Compound  Symmetry  System  Method  Remark  Formation enthalpy [eV]
rhombohedral NbBSe  R-3m  neutral Va$_{Se}$, 24-atom cell, from the pure elements  r2SCAN+D3(BJ)  -  2.6
tetragonal V$_{4}$W$_{3}$  I4/mmm  neutral antisite vanadium on the W sublattice (8-fold site), 35-atom cell, V-rich  PET-MAD-S 1.6 (machine-learned potential)  -  0.1
cubic V$_{6}$AuSi  Pm-3  neutral Au$_{Si}$, 32-atom cell, from the pure elements  r²SCAN  -  1.2
CaLa2SbN  P4/mmm  neutral Ca vacancy, 30-atom cell, from the pure elements  GAM  doubtful: it includes the strain energy of another functional's geometry  -0.2
tetragonal BaCaMgAu$_{2}$  I-4m2  neutral Va$_{Ca}$, 25-atom cell, from the pure elements  PBEsol  -  1.2
hexagonal Y$_{6}$NiIn$_{2}$  P-62m  neutral Va$_{Y}$ (14-fold site), 27-atom cell, from the pure elements  MACE-MPA-0 (machine-learned potential)  -  1.9
tetragonal ordered Ge$_{0.6}$Si$_{0.4}$  I4$_{1}$/amd  neutral Va$_{Ge}$ (next to 2 Ge and 2 Si), 30-atom cell, Si-rich  PET-OMAD-S (machine-learned potential)  doubtful: a label or description may not fit the structure that was computed  2.5
monoclinic ordered TlBr$_{0.6}$I$_{0.4}$  C2/m  neutral Va$_{Tl}$ (next to 4 Br, 2 I and 1 Tl), 30-atom cell, from the pure elements  rSCAN  doubtful: it includes the strain energy of another functional's geometry  2.1